HSE06+SOC run on CdZn2Te3 [Cc] finished: undoped Seebeck coefficient with scattering by density of states (900 K) = -948 μV/K